Calculated properties

Formula & System & Method & Remark & Result \\
\hline
amorphous In-Ga-Zn oxide (In:Ga:Zn = 4:1:1) & defect-free & HSE06 ΔSCF on r²SCAN geometries & such values missed their lab check; a learned potential made the glass & Δ(mean ΔBE O 1s − In 3d) vs crystalline In$_{2}$O$_{3}$, highest among 7 quenched samples 0.12 eV; between-sample variability (1 s.d.) of the shift in the mean O 1s binding energy referenced to In 3d, for 7 quenched samples 0.07 eV; sample-minus-crystalline ZnO shift in the mean O 1s − Zn 2p binding-energy difference, averaged over 7 quenched samples -0.48 eV; lowest shift among 7 quenched samples in the mean O 1s minus Zn 2p binding-energy difference, referenced to crystalline ZnO -0.63 eV; Δ(mean ΔBE O 1s − Zn 2p) vs crystalline ZnO, highest among 7 quenched samples -0.42 eV; between-sample variability (1 s.d.) of the shift in the mean O 1s binding energy referenced to Zn 2p, for 7 quenched samples 0.07 eV \\
amorphous In-Ga-Zn oxide (In:Ga:Zn = 3:1:1) & defect-free & r²SCAN ΔSCF & such values missed their lab check; a learned potential made the glass & Δ(mean ΔBE O 1s − In 3d) vs crystalline In$_{2}$O$_{3}$, highest among 8 quenched samples 0.05 eV; between-sample variability (1 s.d.) of the shift in the mean O 1s binding energy referenced to In 3d, for 8 quenched samples 0.04 eV; sample-minus-crystalline ZnO shift in the mean O 1s − Zn 2p binding-energy difference, averaged over 8 quenched samples -0.44 eV; lowest shift among 8 quenched samples in the mean O 1s minus Zn 2p binding-energy difference, referenced to crystalline ZnO -0.53 eV; Δ(mean ΔBE O 1s − Zn 2p) vs crystalline ZnO, highest among 8 quenched samples -0.33 eV; between-sample variability (1 s.d.) of the shift in the mean O 1s binding energy referenced to Zn 2p, for 8 quenched samples 0.08 eV \\
amorphous In-Ga-Zn oxide (In:Ga:Zn = 2:1:2) & defect-free, quenched sample 6 & LAK ΔSCF on r²SCAN geometries & such values missed their lab check; a learned potential made the glass & mean O 1s − In 3d core-level binding energy difference minus that of crystalline In$_{2}$O$_{3}$ 0.06 eV; Δ[E$_{B}$(O 1s) − E$_{B}$(Ga 2p)] (mean binding energies, relative to crystalline β-Ga$_{2}$O$_{3}$) -0.31 eV; mean O 1s − Zn 2p core-level binding energy difference minus that of crystalline ZnO -0.29 eV \\
In-Ga-Zn oxide (amorphous, 2:3:1 metal atomic ratio) & undefected host, quenched structure no. 7 & r²SCAN ΔSCF & such values missed their lab check; a learned potential made the glass & mean O 1s − In 3d core-level binding energy difference minus that of crystalline In$_{2}$O$_{3}$ 0.10 eV; Δ[E$_{B}$(O 1s) − E$_{B}$(Ga 2p)] (mean binding energies, relative to crystalline β-Ga$_{2}$O$_{3}$) -0.28 eV; mean O 1s − Zn 2p core-level binding energy difference minus that of crystalline ZnO -0.28 eV \\